Calculated properties

Q: What does SOGGA give for TiSiC2 [R3m] (+1% uniaxial strain along [0001], other dimensions held)?
A: The energy relative to the unstrained cell is 1.285 meV/atom and the uniaxial stress, positive in tension is 3.674 GPa.

Task: estimate the rigid-ion Morse (force field) result for 2H-copper aluminum oxide ((10-10) plane strained biaxially by +0.8%).
Answer: energy relative to the unstrained cell 2.083 meV/atom and mean in-plane stress, positive in tension 4.140 GPa

Q: What does PBEsol give for Ca3AlO [Pm-3m] (-0.5% uniaxial strain along [110]) (remark: doubtful: the k-mesh, or the interpolation on it, may be too coarse)?
A: The energy relative to the unstrained cell is 0.171 meV/atom and the uniaxial stress, positive in tension is -0.471 GPa.

Task: estimate the HSE06+D3(BJ) result for HfS2Se2Sn [Cm] (ε_[001] = -4.5%, uniaxial).
Answer: energy relative to the unstrained cell 16.06 meV/atom and uniaxial stress, positive in tension -4.956 GPa

Task: estimate the MACE-MPA-0 (machine-learned potential) result for chalcostibite copper antimony disulfide [Pnma] (uniaxially strained by -2.4% along [010], zero transverse strain).
Answer: energy relative to the unstrained cell 3.243 meV/atom and uniaxial stress, positive in tension -2.066 GPa

Q: What does HISS+SOC give for AgAuIn2Zr8 [C2/m] ((001) plane strained biaxially by +3%) (remark: doubtful)?
A: The energy relative to the unstrained cell is -7.045 meV/atom.

Task: estimate the PET-OMat-S+D3(BJ) (machine-learned potential) result for Ga4Te3Se [Pm] (+1.5% shear strain between [100] and [010]).
Answer: energy relative to the unstrained cell 0.477 meV/atom and shear stress 0.377 GPa

Q: What does r2SCAN give for Mg4SSe2Te [P-4m2] (uniaxially strained by +1.6% along [110], zero transverse strain)?
A: The energy relative to the unstrained cell is 1.383 meV/atom and the uniaxial stress, positive in tension is 1.021 GPa.

Q: What does r2SCAN give for Al4As4GaInP2 [Cm] ((100) plane strained biaxially by +2%)?
A: The energy relative to the unstrained cell is 9.414 meV/atom and the mean in-plane stress, positive in tension is 3.201 GPa.

Q: What does PET-OMat-S (machine-learned potential) give for AlPO4 [P21] (+2.4% biaxial strain in the (001) plane)?
A: The energy relative to the unstrained cell is 1.040 meV/atom and the mean in-plane stress, positive in tension is 0.422 GPa.

Task: estimate the r2SCAN result for chalcopyrite BCuSe2 ((100) plane strained biaxially by -4.5%).
Answer: energy relative to the unstrained cell 34.49 meV/atom and mean in-plane stress, positive in tension -7.506 GPa

Q: What does SCAN+rVV10 give for rhombohedral aluminum carbide ((11-20) plane strained biaxially by -0.75%)?
A: The energy relative to the unstrained cell is 1.437 meV/atom and the mean in-plane stress, positive in tension is -2.977 GPa.